DFT results

formula & symmetry & case & method & remark & result \\
\hline
WC & P-6m2 & free-standing 2.41 nm thick (0001) film, 17 atomic layers, both faces W-terminated & RPBE on rescaled r²SCAN geometries & this method missed its lab check on elements' work functions & work function 4.86 eV \\
Cu$_2$O(100) with 5.6 bridging OH/nm² (model of native copper oxide) & - & reaction [C5H7O2]* + Hf(NMe2)4 → NMe2* + [C5H7O2]Hf(NMe2)3* (Hf(NMe2)4 = tetrakis(dimethylamido)hafnium) at a full inhibitor layer of acetylacetone (enol) (bound by Hacac + OH* → C5H7O2* + H2O; 2.8 per nm²), 1.43 nm² periodic slab, gas held at 10 Pa & transition-state theory on HSE06-D3(BJ)//r²SCAN+rVV10 & not checked against measurements; from a constrained structure, not a true saddle; with estimated vibrations & Arrhenius activation energy of the reaction from the adsorbed state at 250 °C 2.25 eV; log k (base 10, k in s⁻¹) for the surface reaction from the adsorbed state at 250 °C -11.7; log10 of the site-normalized forward reaction rate in s⁻¹ at 250 °C, treating the reaction as irreversible -21.6 \\
Cl substituting for Al at the (211) twin boundary in θ-CuAl2 & - & boundary loaded with 2.71 solute atoms per nm² & r2SCAN & may include another fault beside the boundary; the solute changed the boundary's structure & closest Cl-Al approach 2.38 Å; closest Cl-Cu approach 2.98 Å; Bader-analysis charge state of the chlorine solute (negative = electrons gained) -1.07 e; change in grain boundary normal expansion with respect to the clean boundary 0.21 Å \\
dissociative electron attachment to gas-phase IrOF yielding F⁻ and IrO & - & - & B2GP-PLYP-D3(BJ)//ωB97X-D3(BJ) & not checked against measurements; a ground state's spin is unsure & reaction threshold energy from thermochemistry at 0 K 2.00 eV \\